Computed values

1. ZnLi₂Si (P6₃/mmc): r²SCAN width of the hyperbolic frequency range 0.22 eV, avg. Im ε_inter for λ from 800 to 2500 nm 1.3
2. Zn₂Li₈Ge₃ (R3̄c): r²SCAN width of the hyperbolic frequency range 0.36 eV, avg. Im ε_inter for λ from 800 to 2500 nm 2.5
3. Ga₅CuPtLa (Imm2): r²SCAN width of the hyperbolic frequency range 0.00 eV, avg. Im ε_inter for λ from 800 to 2500 nm 43
4. ZnPt₄Sc₂Si₃ (P4̄m2): r²SCAN width of the hyperbolic frequency range 0.00 eV, avg. Im ε_inter for λ from 800 to 2500 nm 32
5. AlPd₄La (Cmmm): r²SCAN width of the hyperbolic frequency range 0.00 eV, avg. Im ε_inter for λ from 800 to 2500 nm 45
6. AlRh₉V₂ (P4/mmm): r²SCAN width of the hyperbolic frequency range 0.00 eV, avg. Im ε_inter for λ from 800 to 2500 nm 69
7. Zr₅CS₅ (C2/m): r²SCAN width of the hyperbolic frequency range 0.60 eV, avg. Im ε_inter for λ from 800 to 2500 nm 15
8. AlAu₆La (P4/mmm): r²SCAN width of the hyperbolic frequency range 0.00 eV, avg. Im ε_inter for λ from 800 to 2500 nm 43
9. Mg3Rh3CuGa2 (P-62m): r²SCAN width of the hyperbolic frequency range 0.00 eV, avg. Im ε_inter for λ from 800 to 2500 nm 28
10. Ga₂In₈Ag (Immm): r²SCAN width of the hyperbolic frequency range 0.00 eV, avg. Im ε_inter for λ from 800 to 2500 nm 88
11. Ni₉CeSi₂ (I4₁/amd): r²SCAN width of the hyperbolic frequency range 0.00 eV, avg. Im ε_inter for λ from 800 to 2500 nm 65
12. Ni₈ScLa₃ (R3m): r²SCAN width of the hyperbolic frequency range 0.00 eV, avg. Im ε_inter for λ from 800 to 2500 nm 54